DFT results

At the r2SCAN+rVV10 level, potassium metathioborate (R-3c) shows a density of 1.97 g cm⁻³, a decomposition energy (negative if stable) of -43 meV/atom and a cohesion energy of 4.36 eV/atom.

At the r2SCAN+rVV10 level, ZnCu2Zr (Fm-3m) shows a density of 8.15 g cm⁻³, a decomposition energy (negative if stable) of -2 meV/atom, a cohesion energy of 4.23 eV/atom and a DOS at EF of 0.30 per eV per atom.